Calculated properties

amorphous form of InGaZnO4, Ga atom (bonded to 4 O; to 5 O without the defect; 2.51 Å from the defect) at an O vacancy (charge 0; the missing O was bonded to 3 In and 1 Ga; nearest metals In at 1.9 Å, In at 2.0 Å, In at 2.5 Å, Ga at 2.5 Å and Ga at 2.9 Å); r²SCAN (remark: such values missed their lab check; a learned potential made the glass; the sign means little, as η is near 1); quadrupole coupling C_Q of ⁷¹Ga -17.2 MHz; field-gradient asymmetry η 0.92